DFT results

When the (101) surface of NiCu4Al5 [P4/mmm] (8.7 Å film) is calculated with LDA, the computed band gap Eg is 0.00 eV. When a GeIr₆Zn₅(0 1 0) slab [Cmmm] (19.1 Å thick) is calculated with HSE06, the computed band gap Eg is 0.00 eV. When CaH₄Rb₂ [I4/mmm] is calculated with GW (G0W0 from HSE06), the computed band gap Eg is 6.30 eV. When Ge₄Pd₂Pt [R3̄m] is calculated with HSE03, the computed band gap Eg is 0.00 eV.